Relaxed structures from a DFT study of the reaction MoH2Cp2* → MoH2(Cp)* + (Cp)* on Mo(110) precovered with 11.4 O per nm²

They can include metastable forms and reference structures, such as a clean host or a free molecule. Learned potentials proposed many of the starting structures, and made any amorphous part.

A slab (Mo100O20), relaxed in rev-vdW-DF2 with the first 50 atoms held:
120
Lattice="13.6343 0 0 -4.5448 12.8545 0 0 0 25" pbc="T T F"
Mo 0 0 6
Mo 2.727 0 6
Mo 5.454 0 6
Mo 8.181 0 6
Mo 10.907 0 6
Mo -0.909 2.571 6
Mo 1.818 2.571 6
Mo 4.545 2.571 6
Mo 7.272 2.571 6
Mo 9.998 2.571 6
Mo -1.818 5.142 6
Mo 0.909 5.142 6
Mo 3.636 5.142 6
Mo 6.363 5.142 6
Mo 9.089 5.142 6
Mo -2.727 7.713 6
Mo 0 7.713 6
Mo 2.727 7.713 6
Mo 5.454 7.713 6
Mo 8.181 7.713 6
Mo -3.636 10.284 6
Mo -0.909 10.284 6
Mo 1.818 10.284 6
Mo 4.545 10.284 6
Mo 7.272 10.284 6
Mo 0.909 1.286 8.226
Mo 3.636 1.286 8.226
Mo 6.363 1.286 8.226
Mo 9.089 1.286 8.226
Mo 11.816 1.286 8.226
Mo 0 3.856 8.226
Mo 2.727 3.856 8.226
Mo 5.454 3.856 8.226
Mo 8.181 3.856 8.226
Mo 10.907 3.856 8.226
Mo -0.909 6.427 8.226
Mo 1.818 6.427 8.226
Mo 4.545 6.427 8.226
Mo 7.272 6.427 8.226
Mo 9.999 6.427 8.226
Mo -1.818 8.998 8.226
Mo 0.909 8.998 8.226
Mo 3.636 8.998 8.226
Mo 6.363 8.998 8.226
Mo 9.089 8.998 8.226
Mo -2.727 11.569 8.226
Mo 0 11.569 8.226
Mo 2.727 11.569 8.226
Mo 5.454 11.569 8.226
Mo 8.181 11.569 8.226
Mo -0.918 2.593 10.432
Mo 1.808 2.589 10.445
Mo 0.881 5.148 10.412
Mo 3.627 5.143 10.442
Mo 11.793 5.157 10.423
Mo 2.696 0.015 10.47
Mo 5.401 0.031 10.475
Mo 8.129 0.038 10.48
Mo 10.881 0.019 10.464
Mo 13.619 0.013 10.451
Mo 4.512 2.6 10.454
Mo 7.232 2.608 10.48
Mo 9.981 2.6 10.475
Mo 6.364 5.157 10.452
Mo 9.087 5.158 10.463
Mo -0.02 7.71 10.477
Mo 2.704 7.712 10.471
Mo 5.444 7.724 10.463
Mo 8.184 7.72 10.466
Mo 10.901 7.715 10.47
Mo -0.936 10.289 10.47
Mo 1.785 10.3 10.472
Mo 4.514 10.303 10.467
Mo 7.257 10.291 10.464
Mo 9.984 10.285 10.465
Mo -0.031 3.863 12.537
Mo 0.719 1.297 12.642
Mo 11.69 1.262 12.637
Mo 2.631 3.913 12.571
Mo 4.56 6.545 12.634
Mo 3.421 1.317 12.728
Mo 8.933 1.335 12.72
Mo 6.194 1.388 12.725
Mo 10.904 3.829 12.667
Mo 8.099 3.928 12.7
Mo 5.376 4.054 12.748
Mo -0.848 6.426 12.671
Mo 10.038 6.419 12.735
Mo 1.88 6.457 12.668
Mo 7.274 6.524 12.7
Mo -1.871 9.048 12.713
Mo 9.034 9.027 12.72
Mo 0.861 9.089 12.707
Mo 3.577 9.114 12.71
Mo 6.31 9.083 12.719
Mo -2.866 11.593 12.71
Mo -0.134 11.643 12.712
Mo 5.319 11.619 12.713
Mo 8.059 11.575 12.709
Mo 2.583 11.669 12.724
O 10.424 2.214 13.838
O 4.038 2.937 13.785
O 0.545 7.368 13.829
O 7.592 2.279 13.879
O 9.61 4.758 13.859
O 6.767 4.874 13.891
O -2.158 7.342 13.86
O 3.243 7.406 13.851
O 5.923 7.425 13.871
O 8.698 7.381 13.899
O -3.189 9.966 13.904
O -0.459 9.999 13.892
O 2.265 10.031 13.899
O 4.984 10.002 13.911
O 7.715 9.961 13.918
O 6.747 12.539 13.871
O -4.187 12.618 13.871
O -1.493 12.611 13.887
O 1.247 12.64 13.886
O 4.002 12.561 13.898
